According to HISS, an O vacancy with added NH near the interface of SiO2 on the polar faces of 4H-SiC (0.7 Å into the amorphous SiO2 from interface 2, the C face, (000-1), of 4H-SiC against SiO2) (remark: one site in one model; one charge is only metastable; its rebonding leaves an atom further out short of a bond; the same calculation in HSE06 missed its lab check) has a 0/-1 trap level above the valence band edge of 4H-SiC of 4.73 eV and a 0/-2 trap level above the valence band edge of 4H-SiC of 4.07 eV.